Computed values

crystal  system  method  remark  result
amorphous mixed oxide of indium, gallium and zinc in the atomic proportions 2:3:1  Ga atom (neighbours O at 1.96, 1.97, 2.00 and 2.04 Å; H at 1.63 and 1.78 Å; nearest metal Ga at 2.93 Å; 1.63 Å from the defect) at an O vacancy holding two H (charge 0; as two H on metals; the missing O was bonded to 1 In and 2 Ga; nearest metals Ga at 1.8 Å, In at 2.1 Å, Ga at 2.5 Å, Zn at 3.3 Å and Ga at 3.4 Å)  HSE06 on r2SCAN geometries  such values missed their lab check; a learned potential made the glass  quadrupole interaction constant C_Q of the ⁷¹Ga nucleus -15.7 MHz; asymmetry parameter η of the electric field gradient tensor 0.71
amorphous InGaZnO₄  Ga atom (bonded to 4 O; 3.76 Å from the defect) at an O vacancy holding two H (charge 0; as two H on metals; the missing O was bonded to 1 Ga and 2 Zn; nearest metals Zn at 1.5 Å, Zn at 2.7 Å, Zn at 2.8 Å, Zn at 3.5 Å and Ga at 3.5 Å)  DFT-r2SCAN  such values missed their lab check; a learned potential made the glass; the structure isn't a minimum in HSE06; includes a lasting rearrangement of the glass  quadrupole interaction constant C_Q of the ⁷¹Ga nucleus 7.2 MHz; asymmetry parameter η of the electric field gradient tensor 0.69
amorphous In-Ga-Zn oxide (In:Ga:Zn = 1:1:4)  Ga atom (bonded to 4 O at 1.84 to 1.87 Å), defect-free, quenched sample 4  DFT-r2SCAN  such values missed their lab check; a learned potential made the glass  quadrupole interaction constant C_Q of the ⁷¹Ga nucleus 8.1 MHz; asymmetry parameter η of the electric field gradient tensor 0.41
amorphous gallium zinc oxide with an atomic Ga:Zn ratio of 2:1  Ga atom (bonded to 5 O at 1.91 to 1.99 Å), defect-free, melt-quenched sample 2  DFT-r2SCAN  such values missed their lab check; a learned potential made the glass; the sign means little, as η is near 1  quadrupole interaction constant C_Q of the ⁷¹Ga nucleus -9.9 MHz; asymmetry parameter η of the electric field gradient tensor 0.93
amorphous Ga2O3  Ga atom (bonded to 5 O; 2.94 Å from the defect) at an O vacancy holding one H (charge -1; as H on metal; the missing O was bonded to 3 Ga; nearest metals Ga at 1.5 Å, Ga at 1.7 Å, Ga at 2.2 Å, Ga at 2.9 Å and Ga at 3.4 Å)  LAK on r2SCAN geometries  such values missed their lab check; a learned potential made the glass; metals trap two of the electrons, and in HSE06 such forms are almost never as stable as charge +1; includes a lasting rearrangement of the glass  quadrupole interaction constant C_Q of the ⁷¹Ga nucleus 15.8 MHz
amorphous mixed oxide of indium, gallium and zinc in the atomic proportions 5:1:3  Ga atom (bonded to 4 O; 3.19 Å from the defect) at an O vacancy (charge +2; the missing O was bonded to 1 In, 1 Ga and 2 Zn; nearest metals Zn at 2.0 Å, Zn at 2.3 Å, In at 2.6 Å, Ga at 2.9 Å and Ga at 3.2 Å)  LAK on r2SCAN geometries  such values missed their lab check; a learned potential made the glass; includes a lasting rearrangement of the glass  quadrupole interaction constant C_Q of the ⁷¹Ga nucleus 10.1 MHz
amorphous mixed oxide of indium, gallium and zinc in the atomic proportions 1:4:1  Ga atom (bonded to 4 O; 3.13 Å from the defect) at an O vacancy (charge 0; the missing O was bonded to 1 In and 2 Ga; nearest metals Ga at 1.3 Å, Ga at 1.7 Å, In at 2.5 Å, Ga at 3.1 Å and Ga at 3.4 Å)  DFT-r2SCAN  such values missed their lab check; a learned potential made the glass  quadrupole interaction constant C_Q of the ⁷¹Ga nucleus -14.3 MHz; asymmetry parameter η of the electric field gradient tensor 0.13
amorphous mixed oxide of indium, gallium and zinc in the atomic proportions 4:2:3  Ga atom (bonded to 4 O; 2.82 Å from the defect) at interstitial H (charge +1; as a hydroxyl; nearest metals Ga at 2.3 Å, Zn at 2.4 Å, Ga at 2.8 Å, In at 3.1 Å and Zn at 3.2 Å)  HSE06 on r2SCAN geometries  such values missed their lab check; a learned potential made the glass  quadrupole interaction constant C_Q of the ⁷¹Ga nucleus 18.9 MHz
amorphous Ga-Zn oxide (Ga:Zn = 1:1)  Ga atom (with a share of the trapped electrons; neighbours O at 1.89, 2.01 and 2.05 Å; nearest metal Zn at 2.41 Å; 2.92 Å from the defect) at interstitial H (charge -1; as a hydroxyl; nearest metals Ga at 2.4 Å, Zn at 2.4 Å, Ga at 2.7 Å, Ga at 2.8 Å and Ga at 2.8 Å)  HSE06 on r2SCAN geometries  such values missed their lab check; a learned potential made the glass; metals trap two of the electrons, and in HSE06 such forms are almost never as stable as charge +1; includes a lasting rearrangement of the glass  quadrupole interaction constant C_Q of the ⁷¹Ga nucleus -40.2 MHz; asymmetry parameter η of the electric field gradient tensor 0.36
amorphous indium gallium oxide with an atomic In:Ga ratio of 1:1  Ga atom (bonded to 4 O; 2.85 Å from the defect) at an O vacancy holding one H (charge +1; as H on metal; the missing O was bonded to 2 In and 1 Ga; nearest metals In at 1.8 Å, In at 2.0 Å, Ga at 2.8 Å, In at 3.6 Å and Ga at 3.7 Å)  HSE06 on r2SCAN geometries  such values missed their lab check; a learned potential made the glass; includes a lasting rearrangement of the glass  quadrupole interaction constant C_Q of the ⁷¹Ga nucleus -19.4 MHz
amorphous gallium zinc oxide with an atomic Ga:Zn ratio of 1:5  Ga atom (bonded to 4 O; 3.92 Å from the defect) at interstitial H (charge -1; as H on metal; nearest metals Zn at 1.6 Å, Zn at 2.7 Å, Zn at 2.8 Å, Zn at 3.0 Å and Zn at 3.2 Å)  LAK on r2SCAN geometries  such values missed their lab check; a learned potential made the glass; usually not the lowest form at this charge; includes a lasting rearrangement of the glass  quadrupole interaction constant C_Q of the ⁷¹Ga nucleus 22.8 MHz
amorphous In-Ga-Zn oxide (In:Ga:Zn = 1:3:6)  Ga atom (neighbours O at 1.80, 1.83 and 1.85 Å; H at 1.66 Å; nearest metal Zn at 3.09 Å; 1.66 Å from the defect) at an O vacancy holding two H (charge 0; as two H on metals; the missing O was bonded to 1 In, 1 Ga and 2 Zn; nearest metals Ga at 1.8 Å, Zn at 1.8 Å, Zn at 2.5 Å, In at 2.9 Å and Zn at 3.5 Å)  HSE06 on r2SCAN geometries  such values missed their lab check; a learned potential made the glass; includes a lasting rearrangement of the glass  quadrupole interaction constant C_Q of the ⁷¹Ga nucleus 18.0 MHz; asymmetry parameter η of the electric field gradient tensor 0.55
amorphous gallium zinc oxide with an atomic Ga:Zn ratio of 1:2  Ga atom (bonded to 4 O at 1.80 to 1.90 Å) (the higher in coupling of 2 such), defect-free, melt-quenched sample 1  DFT-r2SCAN  such values missed their lab check; a learned potential made the glass; the sign means little, as η is near 1  quadrupole interaction constant C_Q of the ⁷¹Ga nucleus 16.0 MHz; asymmetry parameter η of the electric field gradient tensor 0.91
amorphous indium gallium oxide with an atomic In:Ga ratio of 1:2  Ga atom (bonded to 5 O; to 6 O without the defect; 2.24 Å from the defect) at an O vacancy holding one H (charge +1; as H on metal; the missing O was bonded to 4 Ga; nearest metals Ga at 1.8 Å, Ga at 2.0 Å, Ga at 2.2 Å, Ga at 2.2 Å and Ga at 3.3 Å)  HSE06 on r2SCAN geometries  such values missed their lab check; a learned potential made the glass  quadrupole interaction constant C_Q of the ⁷¹Ga nucleus 21.1 MHz
amorphous mixed oxide of indium, gallium and zinc in the atomic proportions 2:1:2  Ga atom (bonded to 4 O at 1.83 to 1.91 Å), defect-free, melt-quenched sample 1  LAK on r2SCAN geometries  such values missed their lab check; a learned potential made the glass; the sign means little, as η is near 1  quadrupole interaction constant C_Q of the ⁷¹Ga nucleus -14.6 MHz
amorphous mixed oxide of indium, gallium and zinc in the atomic proportions 4:1:1  Ga atom (bonded to 4 O at 1.87 to 1.98 Å), defect-free, melt-quenched sample 1  r2SCAN with semicore states  such values missed their lab check; a learned potential made the glass  quadrupole interaction constant C_Q of the ⁷¹Ga nucleus -30.0 MHz
amorphous mixed oxide of indium, gallium and zinc in the atomic proportions 3:1:2  Ga atom (bonded to 4 O and 1 H; to 5 O without the defect; 1.73 Å from the defect) at an O vacancy holding two H (charge 0; as two H on metals; the missing O was bonded to 1 In, 1 Ga and 2 Zn; nearest metals Zn at 1.9 Å, Ga at 1.9 Å, Zn at 2.2 Å, In at 2.8 Å and Ga at 3.4 Å)  LAK on r2SCAN geometries  such values missed their lab check; a learned potential made the glass  quadrupole interaction constant C_Q of the ⁷¹Ga nucleus 10.2 MHz
amorphous mixed oxide of indium, gallium and zinc in the atomic proportions 1:2:1  Ga atom (bonded to 4 O; 3.79 Å from the defect) at interstitial H (charge -1; as H on metal; nearest metals In at 1.8 Å, In at 2.6 Å, In at 3.2 Å, In at 3.4 Å and Ga at 3.4 Å)  HSE06 on r2SCAN geometries  such values missed their lab check; a learned potential made the glass; usually not the lowest form at this charge; the sign means little, as η is near 1  quadrupole interaction constant C_Q of the ⁷¹Ga nucleus -6.4 MHz
amorphous indium gallium oxide with an atomic In:Ga ratio of 1:5  Ga atom (bonded to 4 O at 1.80 to 1.88 Å) (the higher in coupling of 2 such), defect-free, melt-quenched sample 1  HSE06 on r2SCAN geometries  such values missed their lab check; a learned potential made the glass  quadrupole interaction constant C_Q of the ⁷¹Ga nucleus -16.7 MHz
amorphous mixed oxide of indium, gallium and zinc in the atomic proportions 1:1:2  Ga atom (bonded to 4 O; 3.29 Å from the defect) at an O vacancy holding one H (charge -1; as H on metal; the missing O was bonded to 1 Ga and 2 Zn; nearest metals Zn at 1.6 Å, Zn at 1.9 Å, Ga at 2.0 Å, Zn at 2.9 Å and Ga at 3.3 Å)  DFT-r2SCAN  such values missed their lab check; a learned potential made the glass; it may ionize in a larger cell; metals trap two of the electrons, and in HSE06 such forms are almost never as stable as charge +1  quadrupole interaction constant C_Q of the ⁷¹Ga nucleus 12.8 MHz; asymmetry parameter η of the electric field gradient tensor 0.83
amorphous mixed oxide of indium, gallium and zinc in the atomic proportions 1:3:2  Ga atom (bonded to 5 O; 3.79 Å from the defect) at an O vacancy (charge 0; the missing O was bonded to 1 In, 1 Ga and 2 Zn; nearest metals Ga at 1.5 Å, Zn at 1.5 Å, Zn at 2.3 Å, In at 2.7 Å and Ga at 3.4 Å)  HSE06 on r2SCAN geometries  such values missed their lab check; a learned potential made the glass  quadrupole interaction constant C_Q of the ⁷¹Ga nucleus -9.0 MHz
amorphous mixed oxide of indium, gallium and zinc in the atomic proportions 2:1:3  Ga atom (bonded to 4 O; 3.57 Å from the defect) at interstitial H (charge -1; as a hydroxyl; nearest metals Zn at 2.4 Å, Zn at 2.5 Å, In at 2.6 Å, In at 2.6 Å and In at 2.7 Å)  DFT-r2SCAN  such values missed their lab check; a learned potential made the glass; metals trap two of the electrons, and in HSE06 such forms are almost never as stable as charge +1; includes a lasting rearrangement of the glass; the sign means little, as η is near 1  quadrupole interaction constant C_Q of the ⁷¹Ga nucleus 16.5 MHz; asymmetry parameter η of the electric field gradient tensor 0.98
amorphous mixed oxide of indium, gallium and zinc in the atomic proportions 10:1:1  Ga atom (bonded to 4 O at 1.83 to 1.89 Å), defect-free, melt-quenched sample 3  LAK on r2SCAN geometries  such values missed their lab check; a learned potential made the glass; the sign means little, as η is near 1  quadrupole interaction constant C_Q of the ⁷¹Ga nucleus 8.5 MHz
amorphous mixed oxide of indium, gallium and zinc in the atomic proportions 2:1:1  Ga atom (bonded to 6 O; 3.72 Å from the defect) at an O vacancy holding one H (charge +1; as H on metal; the missing O was bonded to 2 Ga and 1 Zn; nearest metals Ga at 1.9 Å, Zn at 1.9 Å, Ga at 2.4 Å, Ga at 2.4 Å and Ga at 3.4 Å)  DFT-r2SCAN  such values missed their lab check; a learned potential made the glass; the sign means little, as η is near 1  quadrupole interaction constant C_Q of the ⁷¹Ga nucleus -15.2 MHz; asymmetry parameter η of the electric field gradient tensor 0.90
amorphous gallium zinc oxide with an atomic Ga:Zn ratio of 5:1  Ga atom (bonded to 5 O; 3.85 Å from the defect) at interstitial H (charge +1; as a hydroxyl; nearest metals Ga at 2.4 Å, Ga at 2.6 Å, Ga at 2.6 Å, Ga at 2.8 Å and Ga at 3.4 Å)  DFT-r2SCAN  such values missed their lab check; a learned potential made the glass; includes a lasting rearrangement of the glass  quadrupole interaction constant C_Q of the ⁷¹Ga nucleus 25.9 MHz; asymmetry parameter η of the electric field gradient tensor 0.27